Q: What does r²SCAN+rVV10 give for Sr2ZnAs2 (Pmmn)?
A: The V/N is 27 Å³/atom.

Q: What does r²SCAN+rVV10 give for CaAgBr3 (R3c)?
A: The V/N is 29 Å³/atom.

Q: What does r²SCAN give for Tb2CuO4 (I4/mmm)?
A: The V/N is 12 Å³/atom.

Task: estimate the vdW-DF-cx result for rhombohedral BiAlO3 (R3c).
Answer: V/N 11 Å³/atom